PET-OMat-S (machine-learned potential) predicts that CaMo2O5 [Pmmn] (on the lattice of CaV2O5) has a lowest optical phonon at the zone centre (negative if imaginary) of 47.08 cm⁻¹.
HSE06+D3 predicts that antimony sulfobromide [C2/m] (under 2 GPa) has a lowest optical phonon at the zone centre (negative if imaginary) of 44.72 cm⁻¹.